* amorphous Ga-Zn oxide (Ga:Zn = 1:2), O atom (neighbours Ga at 1.89 Å (which has 4 O), Zn at 2.00 Å (4 O), Zn at 2.04 Å (3 O), Zn at 2.11 Å (5 O); 2.8 Å from the defect) at an O vacancy (charge +2; the missing O was bonded to 1 Ga and 3 Zn; nearest metals Zn at 2.1 Å, Zn at 2.3 Å, Zn at 2.5 Å, Ga at 3.1 Å and Zn at 3.3 Å): r2SCAN with a full core hole (remark: such values missed their lab check; a learned potential made the glass; includes a lasting rearrangement of the glass) chemical shift of the O K absorption edge onset vs. the same atom with the defect absent 0.10 eV, O K-edge XAS spectral centroid relative to that of the same atom in the absence of the defect 0.34 eV
* amorphous mixed oxide of indium, gallium and zinc in the atomic proportions 1:4:1, hydroxyl's O at interstitial H (charge +1): r2SCAN with half a core hole (remark: such values missed their lab check; a learned potential made the glass; some sites include a lasting rearrangement of the glass) O K-edge onset shift relative to the same atom without the defect, averaged over the 6 sites bonded to 1 In and 1 Ga 2.17 eV, O K-edge onset shift relative to the same atom without the defect, averaged over the 3 sites bonded to 1 In and 2 Ga 1.84 eV, edge-onset shift of the O K-edge X-ray absorption, same atom with versus without the defect, mean over 4 sites bonded to 1 In, 1 Ga and 1 Zn 2.10 eV, O K-edge absorption centroid shift relative to the same atom without the defect, averaged over 32 sites 1.30 eV, ΔE$_{centroid}$ (O K-edge XAS, same atom with defect minus without, min over 32 sites) 0.77 eV, defect-induced shift of the O K-edge XAS centroid for the same atom (highest of 32 sites) 1.99 eV
* amorphous In-Ga oxide (In:Ga = 1:1), O atom (neighbours Ga at 1.92 Å (which has 5 O), In at 2.11 Å (5 O), In at 2.23 Å (6 O), In at 2.40 Å (4 O); 2.73 Å from the defect) at an O vacancy (charge 0; the missing O was bonded to 2 In and 1 Ga; nearest metals Ga at 1.6 Å, In at 2.0 Å, In at 2.3 Å, In at 3.6 Å and In at 3.7 Å): LAK with a full core hole on r2SCAN geometries (remark: such values missed their lab check; a learned potential made the glass) chemical shift of the O K absorption edge onset vs. the same atom with the defect absent -0.57 eV, O K-edge XAS spectral centroid relative to that of the same atom in the absence of the defect -0.02 eV
* indium gallium oxide (amorphous, 1 In per 2 Ga), O atom (neighbours Ga at 1.82 Å (which has 4 O), Ga at 1.84 Å (4 O); 3.78 Å from the defect) at an O vacancy (charge 0; the missing O was bonded to 2 In and 1 Ga; nearest metals In at 1.6 Å, Ga at 1.8 Å, In at 2.7 Å, Ga at 3.0 Å and Ga at 3.3 Å): LAK with a full core hole on r2SCAN geometries (remark: such values missed their lab check; a learned potential made the glass) chemical shift of the O K absorption edge onset vs. the same atom with the defect absent -0.31 eV, O K-edge XAS spectral centroid relative to that of the same atom in the absence of the defect -0.20 eV
* amorphous In-Ga-Zn oxide (In:Ga:Zn = 5:1:3), O atom (neighbours Ga at 1.82 Å (which has 4 O), Zn at 1.99 Å (4 O), In at 2.10 Å (5 O); 2.57 Å from the defect) at an O vacancy (charge +2; the missing O was bonded to 2 In and 1 Ga; nearest metals In at 1.4 Å, In at 2.5 Å, Zn at 2.9 Å, Ga at 3.0 Å and Zn at 3.3 Å): r2SCAN with a full core hole (remark: such values missed their lab check; a learned potential made the glass; includes a lasting rearrangement of the glass) chemical shift of the O K absorption edge onset vs. the same atom with the defect absent -0.29 eV, O K-edge XAS spectral centroid relative to that of the same atom in the absence of the defect 0.10 eV
* amorphous In-Ga-Zn oxide (In:Ga:Zn = 10:1:1), O atom (neighbours Ga at 1.88 Å (which has 4 O), In at 2.10 Å (6 O), In at 2.25 Å (5 O), Zn at 2.44 Å (5 O); 3.33 Å from the defect) at an O vacancy (charge +2; the missing O was bonded to 3 In and 1 Ga; nearest metals Ga at 2.0 Å, In at 2.3 Å, In at 2.4 Å, In at 2.9 Å and In at 3.5 Å): r2SCAN with a full core hole (remark: such values missed their lab check; a learned potential made the glass; includes a lasting rearrangement of the glass) chemical shift of the O K absorption edge onset vs. the same atom with the defect absent -0.76 eV, O K-edge XAS spectral centroid relative to that of the same atom in the absence of the defect -0.47 eV
* gallium zinc oxide (amorphous, 5 Ga per 1 Zn), O atom (neighbours Ga at 1.81 Å (which has 4 O), Ga at 1.89 Å (5 O), Ga at 2.03 Å (5 O); 2.26 Å from the defect) at an O vacancy (charge +2; the missing O was bonded to 3 Ga; nearest metals Ga at 2.2 Å, Ga at 2.5 Å, Ga at 2.6 Å, Ga at 3.1 Å and Zn at 3.1 Å): r2SCAN with half a core hole (remark: such values missed their lab check; a learned potential made the glass) chemical shift of the O K absorption edge onset vs. the same atom with the defect absent -0.24 eV, O K-edge XAS spectral centroid relative to that of the same atom in the absence of the defect 0.18 eV
* amorphous mixed oxide of indium, gallium and zinc in the atomic proportions 3:2:1, O atom (neighbours Ga at 1.84 Å (which has 4 O), In at 2.11 Å (6 O), In at 2.14 Å (5 O); 2.73 Å from the defect) at an O vacancy (charge 0; the missing O was bonded to 1 In and 2 Ga; nearest metals In at 1.7 Å, Ga at 1.8 Å, Ga at 2.6 Å, Ga at 3.1 Å and In at 3.8 Å): r2SCAN with a full core hole (remark: such values missed their lab check; a learned potential made the glass) chemical shift of the O K absorption edge onset vs. the same atom with the defect absent 0.11 eV, O K-edge XAS spectral centroid relative to that of the same atom in the absence of the defect -0.12 eV
* amorphous In-Ga oxide (In:Ga = 1:5), O atom (neighbours Ga at 1.88 Å (which has 4 O), Ga at 1.89 Å (4 O), Ga at 1.98 Å (4 O); 2.21 Å from the defect) at an O vacancy (charge +2; the missing O was bonded to 1 In and 2 Ga; nearest metals Ga at 2.1 Å, Ga at 2.4 Å, In at 2.5 Å, Ga at 3.6 Å and Ga at 3.6 Å): r2SCAN with a full core hole (remark: such values missed their lab check; a learned potential made the glass; includes a lasting rearrangement of the glass) chemical shift of the O K absorption edge onset vs. the same atom with the defect absent 0.90 eV, O K-edge XAS spectral centroid relative to that of the same atom in the absence of the defect -0.13 eV
* amorphous mixed oxide of indium, gallium and zinc in the atomic proportions 2:1:2, O atom (neighbours Ga at 1.86 Å (which has 4 O), Zn at 2.00 Å (4 O), In at 2.19 Å (5 O), In at 2.57 Å (4 O); 2.23 Å from the defect) at an O vacancy (charge 0; the missing O was bonded to 2 In and 1 Ga; nearest metals In at 1.5 Å, In at 2.0 Å, Ga at 2.1 Å, Ga at 3.2 Å and Zn at 3.4 Å): r2SCAN with half a core hole (remark: such values missed their lab check; a learned potential made the glass) chemical shift of the O K absorption edge onset vs. the same atom with the defect absent 0.19 eV, O K-edge XAS spectral centroid relative to that of the same atom in the absence of the defect -0.26 eV
* amorphous mixed oxide of indium, gallium and zinc in the atomic proportions 2:3:1, O atom (neighbours Ga at 1.94 Å (which has 6 O), Ga at 1.97 Å (5 O), In at 2.06 Å (5 O); 2.81 Å from the defect) at an O vacancy (charge 0; the missing O was bonded to 2 In and 1 Ga; nearest metals In at 2.2 Å, In at 2.3 Å, Ga at 2.9 Å, In at 3.0 Å and Zn at 3.4 Å): r2SCAN with half a core hole (remark: such values missed their lab check; a learned potential made the glass; it may ionize in a larger cell) chemical shift of the O K absorption edge onset vs. the same atom with the defect absent -1.14 eV, O K-edge XAS spectral centroid relative to that of the same atom in the absence of the defect -0.33 eV
* amorphous mixed oxide of indium, gallium and zinc in the atomic proportions 4:1:1, O atom (of a hydroxyl; neighbours In at 2.20 Å (which has 6 O), In at 2.21 Å (6 O), In at 2.38 Å (5 O); H at 0.967 Å; 0.97 Å from the defect) at interstitial H (charge +1; as a hydroxyl; nearest metals In at 2.6 Å, In at 2.7 Å, In at 2.7 Å, In at 3.0 Å and In at 3.1 Å): r2SCAN with half a core hole (remark: such values missed their lab check; a learned potential made the glass) chemical shift of the O K absorption edge onset vs. the same atom with the defect absent 2.31 eV, O K-edge XAS spectral centroid relative to that of the same atom in the absence of the defect 1.47 eV
* indium zinc oxide (amorphous, 5 In per 1 Zn), O atom (neighbours In at 2.07 Å (which has 5 O), In at 2.07 Å (6 O), In at 2.26 Å (6 O), In at 2.48 Å (6 O); 2.74 Å from the defect) at an O vacancy (charge +2; the missing O was bonded to 1 In and 2 Zn; nearest metals In at 2.2 Å, Zn at 2.3 Å, Zn at 2.5 Å, In at 3.2 Å and In at 3.7 Å): r2SCAN with half a core hole (remark: such values missed their lab check; a learned potential made the glass) chemical shift of the O K absorption edge onset vs. the same atom with the defect absent -0.74 eV, O K-edge XAS spectral centroid relative to that of the same atom in the absence of the defect -0.19 eV
* indium zinc oxide (amorphous, 2 In per 1 Zn), O atom (neighbours In at 2.12 Å (which has 5 O), In at 2.18 Å (6 O), In at 2.22 Å (5 O), In at 2.23 Å (6 O); 2.38 Å from the defect) at an O vacancy (charge +2; the missing O was bonded to 3 In and 1 Zn; nearest metals Zn at 1.9 Å, In at 2.1 Å, In at 2.4 Å, In at 2.9 Å and In at 3.3 Å): LAK with a full core hole on r2SCAN geometries (remark: such values missed their lab check; a learned potential made the glass; includes a lasting rearrangement of the glass) chemical shift of the O K absorption edge onset vs. the same atom with the defect absent 0.37 eV, O K-edge XAS spectral centroid relative to that of the same atom in the absence of the defect -0.20 eV
* amorphous mixed oxide of indium, gallium and zinc in the atomic proportions 2:1:3, O atom (of a hydroxyl; neighbours Ga at 2.02 Å (which has 6 O), Zn at 2.08 Å (4 O); H at 0.987 Å; 0.99 Å from the defect) at interstitial H (charge +1; as a hydroxyl; nearest metals Zn at 2.3 Å, Ga at 2.5 Å, Ga at 2.6 Å, In at 2.6 Å and In at 2.9 Å): r2SCAN with a full core hole (remark: such values missed their lab check; a learned potential made the glass) chemical shift of the O K absorption edge onset vs. the same atom with the defect absent 1.32 eV, O K-edge XAS spectral centroid relative to that of the same atom in the absence of the defect 0.39 eV
* amorphous mixed oxide of indium, gallium and zinc in the atomic proportions 3:1:1, O atom (neighbours Zn at 1.84 Å (which has 4 O), Ga at 1.87 Å (4 O), In at 2.16 Å (6 O); 2.16 Å from the defect) at an O vacancy (charge +2; the missing O was bonded to 1 In, 1 Ga and 1 Zn; nearest metals In at 2.1 Å, Ga at 2.1 Å, Zn at 2.4 Å, In at 3.2 Å and Ga at 3.3 Å): LAK with a full core hole on r2SCAN geometries (remark: such values missed their lab check; a learned potential made the glass) chemical shift of the O K absorption edge onset vs. the same atom with the defect absent -0.19 eV, O K-edge XAS spectral centroid relative to that of the same atom in the absence of the defect 0.10 eV